DFT results

FrCs5H2F4 (C2/m, no. 12) was studied in DFT-r2SCAN, where its average distance between Fr and its 6 nearest neighbours equals 3.074 angstrom and its average distance between Cs and its 6 nearest neighbours equals 3.072 angstrom.